DFT results

r2SCAN+D3(BJ) predicts that ordered HfTe1.25S0.75 (No. 8) has a mean nearest-neighbour (NN) distance of sulfur for a coordination number of 3 of 2.553 angstrom and a mean nearest-neighbour (NN) distance of tellurium for a coordination number of 3 of 2.876 angstrom.
r2SCAN+rVV10 predicts that Hf2ZrSnSe3S5 (P1) has a mean nearest-neighbour (NN) distance of sulfur for a coordination number of 3 of 2.563 angstrom.
HSE06 gives Cs4Co2Se3SF2 (No. 8) a mean nearest-neighbour (NN) distance of sulfur for a coordination number of 3 of 2.411 angstrom and a mean nearest-neighbour (NN) distance of selenium for a coordination number of 3 of 2.477 angstrom.
r2SCAN+D3(BJ) gives Ti3Se4STe (No. 8) a mean nearest-neighbour (NN) distance of sulfur for a coordination number of 3 of 2.407 angstrom and a mean nearest-neighbour (NN) distance of selenium for a coordination number of 3 of 2.549 angstrom.
PBEsol gives ThTlAuSeS2 (No. 63) a mean nearest-neighbour (NN) distance of sulfur for a coordination number of 3 of 2.676 angstrom.
r2SCAN+rVV10 predicts that PtTeSe3S (No. 1) has a mean nearest-neighbour (NN) distance of sulfur for a coordination number of 3 of 2.548 angstrom.
rev-vdW-DF2 predicts that ZrSn3Te7S (No. 6) has a mean nearest-neighbour (NN) distance of sulfur for a coordination number of 3 of 2.666 angstrom and a mean nearest-neighbour (NN) distance of tellurium for a coordination number of 3 of 3.012 angstrom.
r2SCAN predicts that AgSbS3 (C2/m) has a mean nearest-neighbour (NN) distance of sulfur for a coordination number of 3 of 2.552 angstrom.